{"formula": "tetragonal Ti₃Co₂Cu", "sg": "P4/mmm, tetragonal", "xc": "DFT (r2SCAN)", "remark": "doubtful: it includes the strain energy of another functional's geometry", "formation energy [eV/atom]": -0.28}
{"formula": "monoclinic ordered Ba₀.₂Ca₀.₈Se", "sg": "C2/m, monoclinic", "xc": "hybrid DFT (HSE06)", "calculated band gap [eV]": 2.89}
{"formula": "trigonal ordered Hf₀.₈Zr₀.₂Se₁.₆Te₀.₄", "sg": "P3m1, trigonal", "case": "neutral Te on the Se site (site 3 of 8), cell size N_atoms = 45", "xc": "rVV10", "DOS within ~0.4 eV of EF [states/eV per atom]": 0.230}
{"formula": "tetragonal KAuTe₂", "sg": "P4/mbm, tetragonal", "xc": "hybrid DFT (HSE06)", "a-axis lattice constant [Å]": 8.350, "c [Å]": 3.993, "mass per unit volume [g/cm3]": 5.861, "average nearest-neighbor distance ⟨dNN⟩ [Å]": 2.935, "shortest interatomic contact [Å]": 2.661}